Computed values

1. ScIrAu2 (space group P4/mmm): vdW-DF3-opt2 density of states within about 0.4 eV of the Fermi level 0.191 states/eV per atom
2. Ir1 La2 Pt3 Sn4 (space group C222), point defect Vac_Sn[0] (site 1 of 3), 30-atom supercell: DFT (PBEsol) density of states within about 0.4 eV of the Fermi level 0.646 states/eV per atom
3. C1 Ge2 Si13 (space group Cm), point defect Vac_Si[0] (site 10 of 13), 32-atom supercell: mTASK (remark: doubtful: a label or description may not fit the structure that was computed) density of states within about 0.4 eV of the Fermi level 0.138 states/eV per atom
4. Al2 Mg3 Pd4 (space group P-3m1): r²SCAN+SOC density of states within about 0.4 eV of the Fermi level 0.358 states/eV per atom
5. Pd3InSn2 (space group C2/m): hybrid DFT (HSE06) density of states within about 0.4 eV of the Fermi level 0.383 states/eV per atom
6. Mg4 Pd2 Sr1 (space group P42/mnm), point defect Vac_Pd[0], 28-atom supercell: DFT (r2SCAN) density of states within about 0.4 eV of the Fermi level 0.425 states/eV per atom
7. NbMoCN (space group P-6m2), neutral C-on-N antisite, 32-atom cell: r²SCAN+SOC density of states within about 0.4 eV of the Fermi level 0.377 states/eV per atom
8. Al3 Cu1 Ni3 Pt1 (space group P4mm): OFR2 density of states within about 0.4 eV of the Fermi level 0.430 states/eV per atom
9. Mo6 V1 (space group R-3m), neutral vanadium antisite on the Mo site (next to 8 Mo), 28-atom supercell: r²SCAN-L density of states within about 0.4 eV of the Fermi level 0.566 states/eV per atom
10. Ge2 Mn2 Y1 (space group I4/mmm), point defect Y_i[0], 25-atom supercell: DFT (r2SCAN) density of states within about 0.4 eV of the Fermi level 0.509 states/eV per atom, spin polarisation near the Fermi level -32.24 %, net spin moment of the cell 33.19 μB, largest spin moment on one atom 3.662 μB
11. Hf4InSn (space group P4/mcc), Nb substituting for Hf, 1 in 16: DFT (r2SCAN) density of states within about 0.4 eV of the Fermi level 0.597 states/eV per atom
12. La2Ru3RhSi2P2 (space group C2): DFT (PBEsol) density of states within about 0.4 eV of the Fermi level 0.449 states/eV per atom, energy of mixing from LaRu2SiP and LaRh2SiP in the I4mm structure -4.192 meV/atom
13. Li2 Pd1 Sb1 (space group F-43m): DFT (r2SCAN) density of states within about 0.4 eV of the Fermi level 0.301 states/eV per atom
14. Pd1 Tl1 Y1 (space group P31m), point defect In_Tl, site fraction 1/9: SOGGA density of states within about 0.4 eV of the Fermi level 0.623 states/eV per atom
15. Y4AuAg3 (space group P4/mmm), neutral Y interstitial, 32-atom cell: DFT (PBEsol) density of states within about 0.4 eV of the Fermi level 0.765 states/eV per atom
16. Rh2 Y2 Zn1 (space group Immm), point defect Al_Zn, doped with 25% aluminum: HISS density of states within about 0.4 eV of the Fermi level 0.353 states/eV per atom